At the PBE0-D3(BJ)//ωB97X-D3(BJ) level, the encounter complex for gas-phase conversion of PtCl₂(CO)₂ and Ga(CH₃)₃ into Pt(CH₃)Cl(CO)₂ and Ga(CH₃)₂Cl by ligand exchange (singlet) (remark: not checked against measurements) shows an enthalpy relative to the separated reactants at 298 K of -30.9 kJ mol⁻¹.